KHo(CO3)2 (C2/c, monoclinic) by r²SCAN => elastic constant (C44) 15.1 GPa, elastic constant (C55) 28.7 GPa, elastic constant (C66) 73.5 GPa, elastic constant (C15) 6.6 GPa, elastic constant (C25) -7.3 GPa, elastic constant (C35) 5.7 GPa
Ca2WO5 (C2, monoclinic) by r²SCAN => gap slope with pressure -26.2 meV/GPa, computed gap slope with log volume 2.15 eV, computed least direct gap slope with log volume 1.47 eV, hydrostatic bulk modulus 82.2 GPa
Cr2TiO4 (I41/amd, tetragonal) by r2SCAN+U => mean Bader charge (Cr) 1.46 e, mean Bader charge (Ti) 2.28 e, mean Bader charge (O) -1.30 e
Mn3Fe (Pmm2, orthorhombic) by r²SCAN => bulk modulus 90 GPa
Rb2(O2)Br (C2/m) by r2SCAN+rVV10 => volume 27.9 Å³/atom
Rb2CuBrCl3 (Aea2, orthorhombic) by r2SCAN+rVV10 => computed band gap 0.74 eV
Rb2CaYbBi2 (P-4m2) by r2SCAN+rVV10 => band centre from the valence band top (filled shells, Bi 6s) -10.70 eV, electrons per atom (filled shells, Bi 6p) 4.5, band centre from the valence band top (filled shells, Bi 6p) -2.10 eV
KTlZnCl6 (P312, trigonal) by r2SCAN+rVV10 => field gradient Vzz (Zn) -0.196 ×10²¹ V/m², field gradient's asymmetry (Zn) 0.00, quadrupole coupling size (Zn) 0.578 MHz, highest NQR line (Zn) 0.173 MHz, field gradient Vzz (Cl) -11.2 ×10²¹ V/m², field gradient's asymmetry (Cl) 0.89
Na3La2ScSe6 (C2/m, monoclinic) by r2SCAN+rVV10 => electrons per atom (filled shells, La 5d) 1.8, electrons per atom (filled shells, La 4f) 0.2, band centre from the valence band top (filled shells, La 4f) -0.82 eV, electrons per atom (filled shells, Sc 3d) 1.6, electrons per atom (filled shells, Se 4p) 4.9, band centre from the valence band top (filled shells, Se 4p) -1.39 eV
SrRu2Si2 (Fddd) by r²SCAN => formation energy -0.76 eV/atom
ordered Rb0.5Na1.5CuAs (Pm, monoclinic) by r²SCAN => mean Bader basin volume (Rb) 26.7 Å³, mean Bader basin volume (Na) 11.0 Å³, mean Bader basin volume (Cu) 22.2 Å³, mean Bader basin volume (As) 42.1 Å³
C4H9Cl3Sn (P21/m) by r2SCAN+rVV10 => electrons per atom (filled shells, Sn 5s) 1.2, band centre from the valence band top (filled shells, Sn 5s) -6.42 eV, electrons per atom (filled shells, Sn 5p) 1.6, electrons per atom (filled shells, C 2p) 3.3, electrons per atom (filled shells, H 1s) 0.8, band centre from the valence band top (filled shells, H 1s) -4.68 eV